formula; space group; theory; remark; energy of mixing ΔE_mix (reference states: SrSnO3 and SrHfO3, both in space group I4/mcm) [meV atom⁻¹]
strontium hafnium tin oxide Sr2HfSnO6; #87; r2SCAN; doubtful: the cell and its end members may not have kept one structure; -14.07